At the rev-vdW-DF2//r²SCAN+rVV10 level, bis(cyclopentadienyl)dimethylhafnium adsorbed on a full inhibitor layer of acetylacetone (enol) (bound by Hacac + OH* → C5H7O2* + H2O; 3.3 per nm²) on a-HfO$_2$ (6.7 OH/nm²) (1.19 nm² cell) (remark: not checked against measurements; one patch of a glass that a learned potential made) shows a molecular adsorption energy (negative if bound) of -0.56 eV. At the optB88-vdW//r²SCAN+rVV10 level, aniline adsorbed on amorphous Si$_3$N$_4$ with 4.3×10¹⁴ cm⁻² NH$_2$ and 4.3×10¹⁴ cm⁻² NH (1.16 nm² cell) (remark: not checked against measurements; one patch of a glass that a learned potential made; the reference surface relaxed to a lower form; the slab has a lower form) shows a molecular adsorption energy (negative if bound) of -0.97 eV. According to rev-vdW-DF2//r²SCAN+rVV10, HfI4 adsorbed on a full inhibitor layer of bis(dimethylamino)dimethylsilane (bound by SiMe2(NMe2)2 → SiC4H12N* + C2H6N*; 1.3 per nm²), less one molecule per cell, on bare W(110) surface (1.48 nm² cell) (remark: not checked against measurements) has a molecular adsorption energy (negative if bound) of -3.99 eV. At the ωB97M-V//r²SCAN+rVV10 level, bis(ethylcyclopentadienyl)ruthenium adsorbed on amorphous Si$_2$N$_2$O substrate exposing 1.7 NH$_2$, 3.4 OH and 3.4 NH sites per square nanometer (1.18 nm² cell) (remark: not checked against measurements; one patch of a glass that a learned potential made; the slab has a lower form) shows a molecular adsorption energy (negative if bound) of -1.05 eV. At the optB88-vdW//r²SCAN+rVV10 level, MoO2Cl2 adsorbed on a full inhibitor layer of (diethylamino)trimethylsilane (bound by SiMe3(NEt2) + H* → SiC3H9* + C4H11N; 2.7 per nm²) on a-Al$_2$O$_3$ (7.2 OH/nm²) (1.11 nm² cell) (remark: not checked against measurements; one patch of a glass that a learned potential made; the slab has a lower form) shows a molecular adsorption energy (negative if bound) of -0.64 eV. According to HSE06-D3(BJ)//r²SCAN+rVV10, bis(ethylcyclopentadienyl)ruthenium adsorbed on model native oxide of Cu: Cu$_2$O(100), bridging OH coverage 5.6 per nm² (1.43 nm² cell) (remark: not checked against measurements) has a molecular adsorption energy (negative if bound) of -1.25 eV. At the optB88-vdW//r²SCAN+rVV10 level, Mo(C6H6)2 adsorbed on a full inhibitor layer of acetic acid (bound by AcOH → C2H3O2* + ½ H2; 5.6 per nm²), less one molecule per cell, on bare TiN(100) (1.78 nm² cell) (remark: not checked against measurements; a structure isn't fully relaxed) shows a molecular adsorption energy (negative if bound) of -1.20 eV. At the optB88-vdW//r²SCAN+rVV10 level, MoOF4 adsorbed on a full inhibitor layer of bis(dimethylamino)dimethylsilane (bound by SiMe2(NMe2)2 → SiC6H17N2* + ½ H2; 2.0 per nm²) on bare Mo(110) surface (1.54 nm² cell) (remark: not checked against measurements; the inhibitors move aside, over an unknown barrier) shows a molecular adsorption energy (negative if bound) of -3.56 eV.